Task: estimate the HSE06 (VASP, on relaxed structures, hybrid on mesh: True) result for an atom of gallium migrating along Si(0)–Si(II)–O at the model A (001) Si–SiO₂ interface (entry 57, 2.32 Å Si–Si bond, 148° Si–O–Si angle).
Answer: form. energy w.r.t. the atom in c-Si 2.99 eV

Q: What does HSE06 (VASP, on relaxed structures, arrangements: 3, test path: True) give for H hopping along Si⁰-Si¹⁺-O at a Si(001)/SiO2 interface, model A (entry 16: Si-Si 2.34 Å, Si-O-Si 139°) with charge +1?
A: The migration energy barrier is 1.41 eV.

Task: estimate the the mean of r2SCAN and BEEF-vdW result for atomic oxygen on the Pd monolayer supported on Os/Ru(0001).
Answer: O adatom adsorption energy (1/4 ML) -0.81 eV, E_ads(O) from 1/4 to 1/2 ML -0.13 eV, differential adsorption energy of oxygen on going from 1/2 to 1 monolayer 1.17 eV, change in surface work function upon adsorption of 1/4 ML 1.07 eV, vertical vibrational frequency of oxygen at a coverage of 1/4 monolayer 456 cm-1 and energy of interchanging the first and second layers of the O-covered surface 0.035 eV atom⁻¹

Task: estimate the r2SCAN (our DFT code, on a learned potential's structure, grain ang: 15, mesh ang: 45, relaxed ang: 10) result for the S-segregated Σ5(210) boundary in Ir (interstitial position 1).
Answer: GB segregation energy E_seg per defect -1.88 eV and grain boundary energy per unit area -0.12 J m⁻²

Q: What does LDA (VASP, on a learned potential's structure, mesh ang: 32) give for a Σ11(332) Mo grain boundary with C segregated to interstitial site 1?
A: The GB segregation energy E_seg per defect is -2.26 eV.

Task: estimate the ωB97M-V (Psi4) result for the insertion reaction of SiH(NH₂) with the H₃Si-I bond.
Answer: complex binding energy 12.23 kJ/mol

Q: What does the mean of r2SCAN and BEEF-vdW give for oxygen on Nb(110) at +2% strain?
A: The O adatom adsorption energy (1/4 ML) is -4.94 eV, the E_ads(O) from 1/4 to 1/2 ML is -4.66 eV, the differential adsorption energy of oxygen on going from 1/2 to 1 monolayer is -3.97 eV, the change in surface work function upon adsorption of 1/4 ML is -0.10 eV, the vertical vibrational frequency of oxygen at a coverage of 1/4 monolayer is 458 cm-1 and the energy of interchanging the first and second layers of the O-covered surface is 0.00 eV atom⁻¹.

Q: What does HSE06 hybrid DFT give for N hopping along Si⁰-Si¹⁺-O at a Si(111)/SiO2 interface, model B (entry 33: Si-Si 2.39 Å, Si-O-Si 136°)?
A: The migration energy barrier is 4.48 eV.

Q: What does r2SCAN (VASP, free layers: 2, k points: 16, layers: 4) give for an O-covered Pd monolayer on Pd/Pt(111)?
A: The O adatom adsorption energy (1/4 ML) is -1.44 eV.

Task: estimate the LDA (CP2K, on a learned potential's structure) result for a (101̄2) GB in Ru with C inserted in interstice 1.
Answer: specific resistance 0.683 fΩ m²

Task: estimate the r2SCAN meta-GGA result for a Σ11(113) GB in Co with substitutional Si at the compressed site.
Answer: GB segregation energy E_seg per defect 0.19 eV, grain boundary energy per unit area 0.85 J m⁻², volume expansion per unit boundary area 1.06 Å and specific resistance 0.743 fΩ m²

Q: What does r2SCAN (VASP, on a learned potential's structure, mesh: 3) give for B hopping along Si²⁺-O-Si⁴⁺ at a Si(001)/SiO2 interface, model B (across 21: Si-O-Si 150°)?
A: The migration energy barrier is 0.34 eV.

Q: What does HSE06 (our DFT code, free layers: 2, layers: 6) give for oxygen on Fe(110) at +0.5% strain?
A: The O adatom adsorption energy (1/4 ML) is -3.82 eV and the change in surface work function upon adsorption of 1/4 ML is 0.36 eV.

Q: What does the mean of r2SCAN and BEEF-vdW give for O/Cu/Ru/Cu(111) at +1% strain (remark: a layer is far from its own lattice)?
A: The O adatom adsorption energy (1/4 ML) is -2.29 eV, the E_ads(O) from 1/4 to 1/2 ML is -0.14 eV and the energy of interchanging the first and second layers of the O-covered surface is -0.55 eV atom⁻¹.

Task: estimate the CCSD(T) (Psi4, jul-cc-pV(D+d)Z) result for the insertion of CF2 into H3Si-OCH3.
Answer: insertion barrier ΔE‡ 27.11 kJ/mol

Task: estimate the HSE06 + SOC result for carbon incorporated on the silicon site surrounded by 1 Ti, 1 Ge and 3 Si (plane 1, site 1) in sample 17 of Si₀.₅Ge₀.₅ contacted with amorphous Ti₀.₅₀(Si,Ge)0.50.
Answer: segregation energy relative to the bulk -0.63 eV and change in electron Schottky barrier height 0.236 eV

Q: What does r2SCAN (our DFT code) give for oxygen adsorbed on a single atomic layer of rhodium over osmium on ruthenium (0001) subjected to +3% strain?
A: The O adatom adsorption energy (1/4 ML) is -2.12 eV and the change in surface work function upon adsorption of 1/4 ML is 0.53 eV.

Q: What does PET-MAD (a learned potential, repeats: 2x2x1) give for the Si⁰–Si²⁺–O diffusion pathway for oxygen at the interface between (001) silicon and SiO₂ (model B, entry 20: Si–Si = 2.36 Å, Si–O–Si = 142°)?
A: The form. energy w.r.t. the atom in c-Si is -1.22 eV.

Task: estimate the r2SCAN meta-GGA result for a-Ti₀.₅₀Si₀.₅₀/Si contact sample #1 with Si-site As in the film (site #9, neighbors 6 × Ti, 3 × Si).
Answer: volume expansion caused by the dopant 2.53 Å3, residual ΔE after dopant removal 0.00043 eV and residual volume change after dopant removal (absolute value) 0.0097 Å3

Q: What does r2SCAN (CP2K, on a learned potential's structure, mesh ang: 28, transmission mesh ang: 130) give for a (202̄1) GB in Ru with O inserted in interstice 3?
A: The specific resistance is 0.573 fΩ m².

Q: What does the mean of r2SCAN and BEEF-vdW give for the oxygen adlayer formed by exposing Al(111) to 1000 langmuirs of O₂ at 250 K (remark: a bulk oxide is more stable)?
A: The differential O adsorption energy at the final coverage is -4.86 eV and the adsorption energy averaged over all adsorbed O atoms is -4.87 eV.

Q: What does HSE06 hybrid DFT give for Ge migration along O-Si⁴⁺-O at the Si(110)/SiO₂ interface (model B, around site 12, Si-O-Si angles 132° and 135°)?
A: The form. energy w.r.t. the atom in c-Si is 3.90 eV.

Q: What does r2SCAN meta-GGA give for the S-doped a-Ti₀.₅₀(Si,Ge)0.50/Si₀.₅Ge₀.₅ contact (sample 4, dopant on Ge site 9 of the film, next to 5 Ti, 1 Ge and 2 Si)?
A: The volume expansion caused by the dopant is -2.52 Å3, the residual ΔE after dopant removal is -0.0011 eV and the residual volume change after dopant removal (absolute value) is 1.0 Å3.

Task: estimate the HSE06 (our DFT code) result for O/Os/Rh/Os(0001) at +4% strain.
Answer: O adatom adsorption energy (1/4 ML) -3.38 eV and change in surface work function upon adsorption of 1/4 ML -0.06 eV

Task: estimate the r2SCAN (our DFT code, on a learned potential's structure, cutoff ev: 600, lead ang: 28, mesh ang: 44, transmission mesh ang: 220) result for a Σ3(111) GB in Rh with P segregated to one large-volume and one small-volume substitutional site per 2-fold supercell.
Answer: specific resistance 1.281 fΩ m²

Task: estimate the HSE06 + SOC result for the B-on-Si defect in atomic layer 4 (site 1, next to 4 Si atoms) of the Si/amorphous Ni₀.₅₀Si₀.₅₀ junction, sample 1.
Answer: segregation energy relative to the bulk -0.61 eV and change in electron Schottky barrier height 0.699 eV

Q: What does HSE06 hybrid DFT give for Si hopping along Si²⁺-Si³⁺-O at a Si(110)/SiO2 interface, model B (entry 9: Si-Si 2.30 Å, Si-O-Si 127°)?
A: The form. energy w.r.t. the atom in c-Si is 4.83 eV, the reaction energy of the hop is -0.560 eV and the migration energy barrier is 0.85 eV.

Task: estimate the r2SCAN (VASP, free layers: 3, k points: 12, layers: 6) result for oxygen on a monolayer of Tc on Ir(111).
Answer: O adatom adsorption energy (1/4 ML) -3.93 eV, E_ads(O) from 1/4 to 1/2 ML -3.58 eV and differential adsorption energy of oxygen on going from 1/2 to 1 monolayer -3.21 eV

Task: estimate the r2SCAN meta-GGA result for a Σ5(310) grain boundary in Cu with S for its roomy atom.
Answer: volume expansion per unit boundary area 1.17 Å and specific resistance 0.966 fΩ m²

Q: What does HSE06 + SOC give for S in a void of the film (site 3, with 1 Hf and 5 Si as neighbours) at a contact of amorphous Hf0.50Si0.50 on Si, sample 4?
A: The segregation energy relative to the bulk is -2.33 eV and the change in electron Schottky barrier height is -0.162 eV.

Task: estimate the BEEF-vdW (Quantum ESPRESSO) result for O₂ on Ir(111) covered by a single atomic layer of Pt (no coadsorbates).
Answer: E_act (O₂ diss.) 0.44 eV, O₂ adsorption energy (dissociative) -0.99 eV and φ of the starting surface before O₂ is added 5.73 eV

Q: What does r2SCAN (CP2K, on a learned potential's structure) give for Sr migration along O-Si⁴⁺-O in a-SiO₂ under +2.0% strain (model A, around site 110, Si-O-Si angles 150° and 144°)?
A: The form. energy w.r.t. the atom in c-Si is -1.49 eV.